* Ti3VGe2C2 (P3m1): r2SCAN meta-GGA G-modulus 116 GPa, modulus of elasticity 284 GPa, transverse contraction ratio 0.22, density 5.86 g/cm^3, hydrostatic bulk modulus 172 GPa, elastic anisotropy index Aᵁ 0.13